First-principles data

According to r2SCAN+rVV10, Immm CsO(011) on P-3m1 Nd2O2S(0001), fit 2 has an ideal work of separation of 0.225 J m-2, a minimum interfacial distance of 3.34 Å and an interfacial dipole energy of -0.504 eV.
At the r2SCAN+rVV10 with HSE06 band edges level, Fm-3m TiN(100) on Pnma ThS2(100) (remark: this method failed a lab check: a barrier's change between two metals on one substrate) shows a barrier height Φ_Bn of -0.197 eV and a barrier height Φ_Bp of 1.84 eV.
According to r2SCAN+rVV10, C49 ZrSi2(001)/monoclinic ZrO2(110) has a minimum interfacial distance of 1.68 Å and an interfacial dipole energy of 1.42 eV.
At the r2SCAN+rVV10 level, P-3m1 ZrTe2(0001) on Pmc21 AlInN2(100) [wurtzite (11-20)], fit 3 (remark: this method failed a lab check: work of separation) shows an ideal work of separation of 0.465 J m-2.